* TiNbB$_{3}$ (010) in Cmcm, No. 63: RPBE (remark: on (010), next to Nb) dissociation barrier of adsorbed NH$_{3}$ (RPBE) 0.55 eV, RPBE transition-state energy for NH$_{3}$ dissociation -0.24 eV, RPBE dissociative adsorption energy of NH$_{3}$ (adjacent fragments) -1.97 eV